Simulation summary

Task: estimate the SevenNet-l3i5 (machine-learned potential) result for a neutral interstitial H atom in BaGeO5Zr (space group C2/c) (32-atom cell, from the pure elements).
Answer: formation energy 0.53 eV

Task: estimate the r²SCAN result for the (10-10) surface of CoPdSn2 (space group P-3m1) (13.6 Å film) (remark: doubtful: it includes the strain energy of another functional's geometry).
Answer: surface energy 1.17 J/m2